First-principles data

At the r2SCAN+rVV10 with HSE06 band edges level, the P2O5 (100)/hexagonal CdSe (11-20) heterointerface shows a barrier height for holes going from P2O5 to CdSe of -4.95 eV and a barrier height for electrons going from CdSe to P2O5 of 1.20 eV.

At the HSE06 + spin-orbit coupling level, the interface of AlSb with AlAsSb (Sb fraction 0.8125), pseudomorphic on In0.3125Ga0.6875Sb(001) shows a barrier height for electrons going from AlSb to AlAs0.1875Sb0.8125 of -0.186 eV, a barrier height for holes going from AlSb to AlAs0.1875Sb0.8125 of 0.00829 eV, a calculated energy gap of AlSb of 1.41 eV and a calculated energy gap of AlAs0.1875Sb0.8125 of 1.23 eV.

At the r2SCAN+rVV10 level, monolayer Bi2Te3 on Pt(111) shows a work of adhesion W_adh for rigid separation of 1.62 J/m2, an interlayer distance of 2.26 Å, a contact work function of 5.72 eV and a ΔE_vac on adding the sheet of -1.05 eV.

According to r2SCAN with HSE06 band edges, the Gd5Si3/Si (100) interface (remark: 4f levels left out) has an n-type Schottky barrier of 0.158 eV and a p-type Schottky barrier of 0.961 eV.

At the r2SCAN+rVV10 level, Pt2Si (101)/Bi (0001) shows a work of separation of 1.35 J/m2, a closest atomic contact across the interface of 2.71 Å and a contact potential of 0.719 eV.

According to r2SCAN+rVV10, R-3m RbTbS2(0001) on R3m Sb2TeSe2(0001) has a work of separation of 0.247 J/m2, a closest atomic contact across the interface of 3.87 Å and an interfacial dipole energy of -1.77 eV.

According to r2SCAN+rVV10 with HSE06 band edges, the TiS3 (001)/monoclinic BiVO4 (010) heterointerface has a barrier height for holes going from TiS3 to BiVO4 of 1.82 eV and a barrier height for electrons going from BiVO4 to TiS3 of -0.236 eV.

According to r²SCAN, trigonal Ca6N3ClF2 (No. 164) has a calculated lowest direct bandgap of 2.58 eV.

At the r2SCAN+rVV10 with HSE06 band edges level, the YInO3 (11-20)/Nb2Se9 (010) heterointerface shows a barrier height for holes going from YInO3 to Nb2Se9 of -2.11 eV and a barrier height for electrons going from Nb2Se9 to YInO3 of -0.0268 eV.

At the r2SCAN+rVV10 level, c-BN (110)/AlN (11-20) shows a work of separation of 1.18 J/m2, a closest atomic contact across the interface of 1.44 Å and an interfacial dipole energy of 1.10 eV.

According to a dielectric-dependent hybrid + spin-orbit coupling, the interface of SrTiO3 with CaSnO3, pseudomorphic on SrTiO3(001) has a barrier height for holes going from SrTiO3 to CaSnO3 of 1.11 eV, a calculated energy gap of SrTiO3 of 3.45 eV and a calculated energy gap of CaSnO3 of 5.19 eV.

According to r2SCAN+rVV10, Ag (110)/BaSiF6 (11-20) has a closest atomic contact across the interface of 2.65 Å and an interfacial dipole energy of 0.333 eV.